First-principles data

[DFT (PBEsol)] cesium rubidium indium oxide CsRbIn₂O₂ (space group No. 8): volume = 25.7 A^3/atom
[hybrid DFT (HSE06)] titanium nickel phosphide TiNiP (space group No. 62), (001) surface plane, 6.9 Å thick (remark: doubtful: the cells may be in different spin or electronic states, so their differences needn't come from the stated change): electronic density of states near the Fermi level (within about 0.2 eV) = 0.273 states/eV per atom
[r2SCAN+D3(BJ)-ATM] ZrTiN2 (space group P4mm): electronic density of states near the Fermi level (within about 0.4 eV) = 0.390 states/eV per atom
[PET-OMat-S (machine-learned potential)] palladium copper antimonide Pd₅Cu₂Sb (space group No. 12), neutral copper-site vacancy, 32-atom host supercell, chemical potentials taken from the elemental phases: formation energy = 1.17 eV
[PBEsol0] θ-Al₂O₃, aluminum-site tungsten (4-fold site), 1 in every 12 substituted (remark: doubtful): calculated largest energy gap near the Fermi level = 2.982 eV [observed: undoped Al2O3 (θ, C2/m): band gap = 7.4 eV]
[rMS-RPBEl] V-Ir-Al compound V₂Ir₃Al (space group No. 123) (remark: doubtful: it includes the strain energy of another functional's geometry): E_f = -0.69 eV/atom
[AM05] Pd-Al compound PdAl₃ (space group No. 62), neutral palladium-site vacancy, simulation box of 32 atoms: electronic density of states near the Fermi level (within about 0.4 eV) = 0.308 states/eV per atom
[hybrid DFT (HSE06)] MoO₃-II, molybdenum-site ruthenium, 1 in every 8 substituted: calculated largest energy gap near the Fermi level = 2.155 eV, calculated HOMO-LUMO gap = 2.155 eV, M_tot per cell = 2 μ_B, maximum site-projected spin moment = 0.796 μ_B [observed: undoped MoO3 (Pnma): band gap = 2.9 eV (crystalline)]
[r2SCAN+D3(BJ)-ATM] Ca-Rh-Cu compound CaRhCu₄ (space group No. 216), neutral copper-site vacancy, simulation box of 24 atoms: electronic density of states near the Fermi level (within about 0.4 eV) = 0.391 states/eV per atom
[hybrid DFT (HSE06)] TaFePt2 (space group I4/mmm), (100) surface, 7.7 Å film (remark: doubtful): WF = 4.91 eV
[hybrid DFT (HSE06)] magnesium palladium telluride MgPd₅Te (space group No. 123), neutral magnesium-site vacancy, 28-atom host supercell, chemical potentials taken from the elemental phases (remark: doubtful: it includes the strain energy of another functional's geometry): formation energy = 3.78 eV
[MEAM (force field)] Pt3Cu2 (space group R-3m), (10-11) surface, 9.4 Å film: surface energy γ = 1.80 J/m²